Simulation summary

crystal; space group; case; method; result
tetragonal Ag2Cu2BiSb; P-4m2, tetragonal; -; r²SCAN-L; "density of states within about 0.4 eV of the Fermi energy 0.381 states/eV per atom; mixing enthalpy with respect to F-43m AgCuSb and F-43m AgCuBi -0.424 meV atom⁻¹"
monoclinic CaMo2O5; P21/m, monoclinic; +3% biaxial (100) strain at constant perpendicular cell length; r2SCAN; "density of states within about 0.4 eV of the Fermi energy 0.434 states/eV per atom; energy difference ΔE with respect to the unstrained lattice 21.41 meV atom⁻¹; mean in-plane stress σ_∥ (positive = tensile) 7.953 GPa"
trigonal AlIn5As6; P-31m, trigonal; -; PBEsol; "density of states within about 0.4 eV of the Fermi energy 0.417 states/eV per atom; frequency of the highest optical mode at Γ in the computed cell 212.7 1/cm; mixing enthalpy with respect to P63/mmc AlAs and P63/mmc InAs 20.67 meV atom⁻¹"
tetragonal Ti3TaMoAl; I4/mmm, tetragonal; -; optB86b-vdW; density of states within about 0.4 eV of the Fermi energy 1.246 states/eV per atom